Calculated properties

Calculations on an In atom (bonded to 5 O at 2.06 to 2.33 Å) in InGaZnO4 (amorphous, low density, 4.75 g/cm³) (quenched structure 5, no defects) with HSE06 on r2SCAN geometries (remark: such values missed their lab check, which had only other elements; a learned potential made the glass; the sign means little, as η is near 1) yield a quadrupole coupling C_Q of ¹¹⁵In of 163 MHz.